Simulation summary

CsRbH<sub>4</sub>P<sub>2</sub>O<sub>8</sub> (space group Pm); AM05 (remark: doubtful: the cell and its end members may not have kept one structure); CsH<sub>2</sub>PO<sub>4</sub>–RbH<sub>2</sub>PO<sub>4</sub> mixing energy (P21/m endmembers as reference) 1.871 meV/atom